underdense amorphous InGaZnO4 of density 5.53 g/cm³, O atom (neighbours Ga at 1.88 Å (which has 4 O), Ga at 1.91 Å (4 O), Zn at 2.06 Å (4 O), Zn at 2.40 Å (4 O); 2.29 Å from the defect) at an O vacancy (charge 0; the missing O was bonded to 1 In, 1 Ga and 1 Zn; nearest metals Zn at 2.2 Å, In at 2.2 Å, Ga at 2.6 Å, Zn at 3.2 Å and Zn at 3.3 Å) | r2SCAN with a full core hole (remark: such values missed their lab check; a learned potential made the glass; it may ionize in a larger cell) | ΔE_onset (O K-edge XAS, relative to the same atom without the defect) -0.06 eV | defect-induced shift of the same atom's O K-edge absorption centroid -0.25 eV